| crystal | symmetry | case | functional | result |
|---|---|---|---|---|
| Rb2AlF5 | P4/mmm | - | PBE | V/N 19.1 A^3/atom |
| La-Ni-Zn-Pb compound La2NiZnPb2 | P3m1 | - | r2SCAN | G 33 GPa; Young's modulus of elasticity 84 GPa |
| rubidium copper trichloride (RbCuCl3) | C2/c | - | a test of r2SCAN's magnetic order (no splitting calculated) | mean altermagnetic spin-splitting energy calculated with the HSE06 hybrid functional 0.000 eV |
| CsHg2AlS4 (cesium mercury aluminum sulfide) | C2221 | - | r2SCAN | V/N 26.4 A^3/atom |
| lanthanum diiodide (LaI2) | P63/mmc | - | r2SCAN+rVV10 | calculated smallest direct gap 1.07 eV |
| Ta-Mn-Al compound Ta3Mn8Al5 | I4/mmm | double counting: fixed, kelvin: 600 | PBEsol+DMFT at 600 K with a fixed double counting | relative DMFT spectral weight of the magnetic ions at the poorer gap edge (taken as 0 for no gap or a gap set by a wide band) 0.0 % |
| Na2HgPb | Cmcm | - | r2SCAN | crystallographic density Dx 6.55 g/cm^3; energy relative to the most stable decomposition products 24 meV per atom; cohesion energy 1.60 eV atom⁻¹; DOS(EF) 0.22 per eV per atom |
| LiPdCrF6 (lithium palladium chromium fluoride) | P42nm | - | a test of r2SCAN+U's magnetic order (no splitting calculated) | mean altermagnetic spin-splitting energy calculated with the HSE06 hybrid functional 0.000 eV |
| Na2NiO2 (sodium nickel oxide) | Cmc21 | - | r2SCAN+rVV10 | bulk modulus K 85 GPa |
| neptunium(III) fluoride (NpF3) | P63/mmc | - | r2SCAN | V/N 13.4 A^3/atom |
| cubic perovskite KMnF3 | Pm-3m | transition: Néel | r2SCAN+U fit to orders, mean field | MFA antiferromagnetic transition temperature T_N by energy-mapping analysis 123 K |
| Be2Ta3SiC | Fd-3m | nonmagnetic calculation | r2SCAN | formation energy per atom -0.43 eV atom⁻¹ |